PBE gives Hg1 S2 Se2 Zn3 (P3m1) a volume of 23.4 Å³ per atom.